Computed values

Formula & System & Functional & Remark & O K-edge absorption cross section at the 1st of 2 peaks [Mb] & O K-edge absorption cross section at the 2nd of 2 peaks [Mb] \\
\hline
indium zinc oxide (amorphous, 1 In per 5 Zn) & O atom (neighbours Zn at 1.96 Å (which has 4 O), Zn at 1.99 Å (4 O), Zn at 2.00 Å (4 O), In at 2.12 Å (5 O)), non-defective cell, melt-quench realization 5, spectrum broadened by 1 eV, photon energies calibrated using the experimental ZnO peak & LAK with a full core hole on r²SCAN geometries & not checked against measurements; a learned potential made the glass & 0.80 & 0.76 \\